With r2SCAN+SOC, we obtain for mobile holes (h⁺) in tetragonal Ba3Cl2In2O5 in I4/mmm, no. 139 a Seebeck coefficient (1e+18 cm⁻³ doping, 900 K) of 665 μV K⁻¹, a Seebeck coefficient (1e+19 cm⁻³ doping, 900 K) of 467 μV K⁻¹, a Seebeck coefficient (1e+20 cm⁻³ doping, 900 K) of 270 μV K⁻¹ and a Seebeck coefficient (1e+21 cm⁻³ doping, 900 K) of 103 μV K⁻¹. Calculations on mobile holes (h⁺) in tetragonal BrLuO in P4/nmm, no. 129 with r2SCAN+SOC yield a Seebeck coefficient (1e+18 cm⁻³ doping, 600 K) of 693 μV K⁻¹, a Seebeck coefficient (1e+19 cm⁻³ doping, 600 K) of 495 μV K⁻¹, a Seebeck coefficient (1e+20 cm⁻³ doping, 600 K) of 302 μV K⁻¹ and a Seebeck coefficient (1e+21 cm⁻³ doping, 600 K) of 132 μV K⁻¹. With r2SCAN, we obtain for tetragonal O8SnZr3 in I-42m, no. 121 a highest polar longitudinal optical phonon frequency of 746 cm⁻¹. With HSE06+SOC, we obtain for electrons in Bi10Mo3O24 in C2 a Seebeck coefficient (1e+18 cm⁻³ doping, 600 K) of -704 μV K⁻¹, a Seebeck coefficient (1e+19 cm⁻³ doping, 600 K) of -505 μV K⁻¹, a Seebeck coefficient (1e+20 cm⁻³ doping, 600 K) of -308 μV K⁻¹ and a Seebeck coefficient (1e+21 cm⁻³ doping, 600 K) of -117 μV K⁻¹. With r2SCAN, we obtain for YTa(PO4)2(SO4) in Cc a highest polar longitudinal optical phonon frequency of 1335 cm⁻¹. Calculations on orthorhombic In2Se4Yb in Cccm, no. 66 with r2SCAN+SOC (remark: The undoped crystal's own electrons and holes change the coefficient by 10 μV/K or more up to 10²¹ per cm³ at 300 K, up to 10²¹ at 600 K and up to 10²¹ at 900 K, and the second set's often at heavier doping and lower temperature too. Those values, of which some even have their sign reversed, hang on the overlap, and on giving electrons and holes the same relaxation time. r2SCAN can close a real gap. HSE06 gives these bands a gap of 0.88 eV; The holes are so heavy that they may hop rather than move in bands, which the calculation assumes) yield a conductivity-to-relaxation-time ratio (undoped, c direction, 300 K) of 9.7 ×10¹⁸ per Ω m s, a conductivity-to-relaxation-time ratio (undoped, c direction, 600 K) of 14 ×10¹⁸ per Ω m s and a conductivity-to-relaxation-time ratio (undoped, c direction, 900 K) of 16 ×10¹⁸ per Ω m s. Calculations on triclinic Li4MoO5 in P-1, no. 2 with r2SCAN yield a band center of the strongest IR absorption of 266 cm⁻¹, a maximum IR mode intensity of 885 km/mol, a total intensity of the IR-active modes of 8299 km/mol and a highest polar longitudinal optical phonon frequency of 861 cm⁻¹. With HSE06+SOC, we obtain for negative charge carriers (e⁻) in tetragonal Br6Rb2Te in I4/m, no. 87 a Seebeck coefficient (1e+18 cm⁻³ doping, 600 K) of -615 μV K⁻¹, a Seebeck coefficient (1e+19 cm⁻³ doping, 600 K) of -417 μV K⁻¹, a Seebeck coefficient (1e+20 cm⁻³ doping, 600 K) of -226 μV K⁻¹ and a Seebeck coefficient (1e+21 cm⁻³ doping, 600 K) of -69 μV K⁻¹. Calculations on mobile holes (h⁺) in tetragonal Cl4K2Mg in I4/mmm, no. 139 with r2SCAN+SOC yield a Seebeck coefficient (1e+18 cm⁻³ doping, 900 K) of 843 μV K⁻¹, a Seebeck coefficient (1e+19 cm⁻³ doping, 900 K) of 645 μV K⁻¹, a Seebeck coefficient (1e+20 cm⁻³ doping, 900 K) of 447 μV K⁻¹ and a Seebeck coefficient (1e+21 cm⁻³ doping, 900 K) of 253 μV K⁻¹. With r2SCAN, we obtain for tetragonal FK5La4O16Si4 in I-4, no. 82 a vibrational contribution to the free energy at 50 K of 67 meV/atom, a vibrational contribution to the free energy at 100 K of 65 meV/atom, a vibrational contribution to the free energy at 200 K of 54 meV/atom, a vibrational contribution to the free energy at 298 K of 36 meV/atom, a vibrational contribution to the free energy at 600 K of -58 meV/atom and a vibrational contribution to the free energy at 1000 K of -236 meV/atom. With r2SCAN, we obtain for IrGeP in Pmn21 (at 300 K) a phonon frequency below which 50% of the heat is carried for a grain size of 100 nm of 106 cm⁻¹ and a phonon frequency below which 90% of the heat is carried for a grain size of 100 nm of 175 cm⁻¹. With r2SCAN+rVV10 and r2SCAN, we obtain for monoclinic Ga2Te5 in Cc, no. 9 an elastic tensor component C46 of 0.0 GPa. With r2SCAN, we obtain for orthorhombic Ge4Y3 in Cmcm, no. 63 (remark: has imaginary modes) a wavenumber of the most imaginary phonon mode of -48 cm⁻¹ and a phonon cutoff frequency of 222 cm⁻¹. With r2SCAN, we obtain for Nb9O21(PO4) in I-4 (remark: has imaginary modes) an ion-clamped dielectric constant of 4.98, a real part of the refractive index of 2.23, an optical anisotropy Δn of 0.029, a R (below Eg) of 0.145, an electronic dipole polarizability of 63.9 Å³ per formula unit and a highest polar longitudinal optical phonon frequency of 1111 cm⁻¹. With r2SCAN, we obtain for Ag2AuPS4 in Fmm2 (remark: signs depend on the cell's orientation) a SHG coefficient d32 of 26.9 pm/V, a SHG coefficient d31 of -10.9 pm/V and a SHG coefficient d33 of -2.70 pm/V. With r2SCAN, we obtain for pabstite (BaO9Si3Sn) (at 600 kelvin) a phonon frequency below which 50% of the heat is carried for a grain size of 100 nm of 76 cm⁻¹ and a phonon frequency below which 90% of the heat is carried for a grain size of 100 nm of 342 cm⁻¹. With r2SCAN+U, we obtain for triclinic FeO3Ti in P1, no. 1 a Fe-projected ⟨ωph⟩ of 196 cm⁻¹, a Ti-projected ⟨ωph⟩ of 320 cm⁻¹ and an O-projected ⟨ωph⟩ of 432 cm⁻¹. Calculations on negative charge carriers (e⁻) in tetragonal Ca2GeMg2Si in P4mm, no. 99 with r2SCAN+SOC (remark: The undoped crystal's own electrons and holes change the coefficient by 10 μV/K or more up to 10¹⁸ per cm³ at 300 K, up to 10¹⁹ at 600 K and up to 10²⁰ at 900 K, and the second set's often at heavier doping and lower temperature too. Those values, of which some even have their sign reversed, hang on the gap, and on giving electrons and holes the same relaxation time. r2SCAN usually makes a gap too narrow. HSE06 gives these bands a gap of 0.45 eV) yield a Seebeck coefficient (1e+18 cm⁻³ doping, 600 K) of 31 μV K⁻¹, a Seebeck coefficient (1e+19 cm⁻³ doping, 600 K) of -157 μV K⁻¹, a Seebeck coefficient (1e+20 cm⁻³ doping, 600 K) of -232 μV K⁻¹ and a Seebeck coefficient (1e+21 cm⁻³ doping, 600 K) of -95 μV K⁻¹. Calculations on half-Heusler BiCoHf (at 600 kelvin) with r2SCAN yield a median mean free path (MFP) of heat-conducting phonons of 25 nm, a median velocity of the phonons responsible for heat conduction of 2.3 km/s and a median phonon lifetime (heat-carrying modes) of 9.4 ps. Calculations on SrLa3MgAlO8 in Amm2 with r2SCAN (remark: has imaginary modes) yield a wavenumber of the most imaginary phonon mode of -24 cm⁻¹, a phonon cutoff frequency of 763 cm⁻¹ and a highest longitudinal-optic mode frequency at the Brillouin zone centre of 751 cm⁻¹. With r2SCAN, we obtain for double perovskite AlNbO6Sr2 (at 300 kelvin) a κ_lat of 9.0 W/mK, a monoisotopic lattice thermal conductivity of 9.1 W/mK, a κ_lat (grain size 100 nm) of 7.6 W/mK, a phononic thermal diffusivity of 3.3 mm²/s, an isochoric heat capacity per unit volume of 2.71 MJ/(m³ K) and a Cv-weighted anharmonic phonon linewidth as % of frequency of 2.0. With r2SCAN, we obtain for α-B3NdO6 (at 600 kelvin) a κ_lat of 3.6 W/mK, a monoisotopic lattice thermal conductivity of 3.6 W/mK, a κ_lat (grain size 100 nm) of 3.2 W/mK, a phononic thermal diffusivity of 1.1 mm²/s, an isochoric heat capacity per unit volume of 3.31 MJ/(m³ K) and a Cv-weighted anharmonic phonon linewidth as % of frequency of 3.4. Calculations on monoclinic B2CoO4 in C2/c, no. 15 (at 300 kelvin) with r2SCAN+U yield a phononic part of the thermal conductivity for heat flow along the crystallographic a axis of 12 W/mK, a κ_lat (b axis) of 13 W/mK and a lattice thermal conductivity along [001] of 20 W/mK. Calculations on Mn5Ge3 in P63/mcm with r2SCAN yield a vibrational contribution to the free energy at 50 K of 34 meV/atom, a vibrational contribution to the free energy at 100 K of 31 meV/atom, a vibrational contribution to the free energy at 200 K of 15 meV/atom, a vibrational contribution to the free energy at 298 K of -12 meV/atom, a vibrational contribution to the free energy at 600 K of -137 meV/atom and a vibrational contribution to the free energy at 1000 K of -361 meV/atom.